Computed values

r2SCAN run on intermetallic Ta3VMn2 (P4/mmm, No. 123) finished: avg. Bader charge (Ta) = 0.39 e, avg. Bader charge (V) = 0.31 e, avg. Bader charge (Mn) = -0.74 e
r2SCAN run on intermetallic LaAgZn (Pnma, No. 62) finished: Ag–Zn nearest-neighbor distance = 2.72 Å, La–Ag nearest-neighbor distance = 3.20 Å